Simulation summary

ZrO2 (polar orthorhombic, No. 29) doped with Al and Ta on 6.25% and 6.25% of the cation sites respectively, +2% biaxial strain relative to the polar phase's (001) plane, lowest-energy orientation for this phase, one Zr28Al2Ta2O64 SQS cell by LDA (remark: not checked against measurements) -> shortest edge of the pseudocubic cell 4.916 Å, middle edge of the pseudocubic cell 5.076 Å, longest edge of the pseudocubic cell 5.312 Å
NH adsorbed on Al/Cu-terminated θ-CuAl2 (101) slab by r2SCAN+rVV10//rev-vdW-DF2 (remark: the same calculation in rev-vdW-DF2 missed its lab check) -> formation energy (against NH3(g) and H2(g)) -0.66 eV